We ran r²SCAN on InBP2 (space group P-3m1) (on the lattice of ScBP2) and found that its calculated bandgap energy is 0.00 eV. We ran LAK on HfZrRuN3 (space group P-3m1) and found that its calculated bandgap energy is 0.00 eV.